Calculated properties

P42/nmc Zn3P2 (001)/I-42d MgGeP2 (001) / r²SCAN+rVV10 with HSE06 band edges / valence band offset of the film with respect to the substrate: 0.205 eV / conduction band offset of the film with respect to the substrate: -0.709 eV
Fm-3m Mg2Si(111) on R-3m YOF(0001) / r²SCAN+rVV10 with HSE06 band edges / valence band offset of the film with respect to the substrate: 5.47 eV / conduction band offset of the film with respect to the substrate: -0.656 eV
Pm-3m CsAu (110)/R-3c Ba3W2O9 (01-12) / r²SCAN+rVV10 with HSE06 band edges / valence band offset of the film with respect to the substrate: 3.17 eV / conduction band offset of the film with respect to the substrate: -0.681 eV
I4/mmm Sr4P2O(001) on P42/mmc PtS(001), fit 2 / r²SCAN+rVV10 with HSE06 band edges / valence band offset of the film with respect to the substrate: -0.691 eV / conduction band offset of the film with respect to the substrate: -0.352 eV
I-4 ZnAl2Se4(100) on I-4 Cu2ZnSnS4(100), fit 2 / r²SCAN+rVV10 with HSE06 band edges / valence band offset of the film with respect to the substrate: -0.759 eV / conduction band offset of the film with respect to the substrate: 1.14 eV
I4/mmm Ba2ZnN2(101) on P-6m2 InSe(0001) / r²SCAN+rVV10 with HSE06 band edges / valence band offset of the film with respect to the substrate: 0.845 eV / conduction band offset of the film with respect to the substrate: 0.927 eV
P4mm BaTiO3 (110)/Cmc21 Bi2GeO5 (110) / r²SCAN+rVV10 with HSE06 band edges / valence band offset of the film with respect to the substrate: -0.926 eV / conduction band offset of the film with respect to the substrate: -1.17 eV
I4/mcm AgAuF4 (100)/Pa-3 SrN2O6 (100), lattice match 2 / r²SCAN+rVV10 with HSE06 band edges / valence band offset of the film with respect to the substrate: 1.24 eV / conduction band offset of the film with respect to the substrate: -2.24 eV
P63mc AlN(11-20) on P-421m BaSe3(001) / r²SCAN+rVV10 with HSE06 band edges / valence band offset of the film with respect to the substrate: -1.40 eV / conduction band offset of the film with respect to the substrate: 2.39 eV
R-3m SrZrN2 (10-14)/Cmcm SnSe (010) / r²SCAN+rVV10 with HSE06 band edges / valence band offset of the film with respect to the substrate: 0.246 eV / conduction band offset of the film with respect to the substrate: 0.904 eV
Fd-3m MgRh2O4 (100)/F-43m InP (100), lattice match 2 / r²SCAN+rVV10 with HSE06 band edges / valence band offset of the film with respect to the substrate: -0.197 eV / conduction band offset of the film with respect to the substrate: 1.54 eV
Ama2 Sr2GeSe4 (100)/Pnnm PtO2 (010) / r²SCAN+rVV10 with HSE06 band edges / valence band offset of the film with respect to the substrate: 0.683 eV / conduction band offset of the film with respect to the substrate: 1.20 eV
P63/mmc Li3P (0001)/R-3m RbTbSe2 (0001) / r²SCAN+rVV10 with HSE06 band edges (remark: 4f levels left out) / valence band offset of the film with respect to the substrate: 1.71 eV / conduction band offset of the film with respect to the substrate: 0.460 eV
Immm CsS (101)/Fd-3m Si (100), lattice match 2 / r²SCAN+rVV10 with HSE06 band edges / valence band offset of the film with respect to the substrate: -1.18 eV / conduction band offset of the film with respect to the substrate: 0.406 eV
Cmce Ba5Sb4 (100)/Pmn21 Te2SO7 (010), lattice match 2 / r²SCAN+rVV10 with HSE06 band edges / valence band offset of the film with respect to the substrate: 3.20 eV / conduction band offset of the film with respect to the substrate: -0.910 eV
C2/m In2Si2O7 (110)/Fd-3m Si (111) / r²SCAN+rVV10 with HSE06 band edges / valence band offset of the film with respect to the substrate: -3.74 eV / conduction band offset of the film with respect to the substrate: -0.0808 eV